DFT results

- N on O's site in amorphous InGaZnO4 (cooled at 270 K/ps), at an O site originally bonded to Ga at 1.84 Å, Zn at 1.98 Å, Zn at 2.15 Å, In at 2.20 Å: HISS (remark: a learned potential made the glass; not checked against measurements, and a related check on crystals missed; a single hole may be bound too weakly; one site in one model) effective correlation energy U 0.55 eV